Computed values

With HISS, we obtain for a vacancy of Hf next to interstitial H in monoclinic HfO2 (P21/c) (net spin 0 μB at charge -1 and 1 μB at charge -2, in a metastable form at charge -2) (remark: a lower electronic state was found; one charge is never the lowest (negative U); from an extrapolated curve; such values missed their lab check) a lattice relaxation energy in charge state -2, starting from the relaxed structure of charge state -1 of 4.80 eV.